Computed values

crystal; space group; method; a [Å]; lattice parameter c [Å]; density [g/cc]; average nearest-neighbour interatomic distance [Å]; minimum first-shell distance around Te [Å]; d_max from Te to its first coordination shell [Å]
Cd3ZnSeTe3; R3m, #160; r2SCAN meta-GGA; 4.480; 44.08; 5.620; 2.701; 2.647; 2.842